Al2ZrHfN4 (P2/m); PET-OMat-S (machine-learned potential); volume 11 Å³/atom
NbP (Fdd2); PET-OMat-S (machine-learned potential); volume 16 Å³/atom